Calculated properties

| Formula | Symmetry | Case | Method | Remark | Result |
|---|---|---|---|---|---|
| orthorhombic Rb₂SnAs₂ | Ibam, #72 | Ge substitutional on As, substituted fraction x = 1/12 | r²SCAN+D3(BJ)-ATM | - | net magnetic moment of the simulation cell (spin only) 1 μB; maximum spin magnetic moment on a single atom 0.355 μB |
| CdSnZn2Te4 | I-4 | Ga substituting for Cd, 1 in 4 | r²SCAN+rVV10 | doubtful | net magnetic moment of the simulation cell (spin only) 0.500 μB; maximum spin magnetic moment on a single atom 0.122 μB |
| tetragonal CsKS | P4/nmm, #129 | neutral Cs vacancy, periodic cell with 24 atoms | vdW-DF-C09 | doubtful: the moment doesn't fit the electron count, so bands are partly filled on this k-mesh | net magnetic moment of the simulation cell (spin only) 0.878 μB; maximum spin magnetic moment on a single atom 0.138 μB |
| Cs2NiBrCl5 | I4mm | Te substituting for Br, 1 in 4 | DD-r²SCANH | - | net magnetic moment of the simulation cell (spin only) 3 μB; maximum spin magnetic moment on a single atom 1.168 μB |
| monoclinic CaV₂O₆ | C2/m, #12 | Cr substitutional on vanadium, substituted fraction x = 1/6 | PBEsol+U | - | net magnetic moment of the simulation cell (spin only) 1 μB; maximum spin magnetic moment on a single atom 1.089 μB |
| spinel GeCu₂O₄ | I4₁/amd, #141 | In substitutional on Cu, substituted fraction x = 1/8 | BEEF-vdW | doubtful: the moment doesn't fit the electron count, so bands are partly filled on this k-mesh | net magnetic moment of the simulation cell (spin only) 0.647 μB; maximum spin magnetic moment on a single atom 0.586 μB |
| trigonal InGa₇Se₆S₂ | P3m1, #156 | Pb substitutional on In, substituted fraction x = 1/4 | LDA | doubtful: the moment doesn't fit the electron count, so bands are partly filled on this k-mesh | net magnetic moment of the simulation cell (spin only) 0.578 μB; maximum spin magnetic moment on a single atom 0.092 μB |
| cubic TaCo₂ | Fd3̄m, #227 | In substitutional on Co, substituted fraction x = 1/16 | r²SCAN | doubtful | net magnetic moment of the simulation cell (spin only) 24.21 μB |